Simulation summary

Fe<sub>4</sub>TiScGe<sub>2</sub> (1 0 0) surface [P4/mmm, tetragonal] by r²SCAN => specific surface energy 1.7 J/m2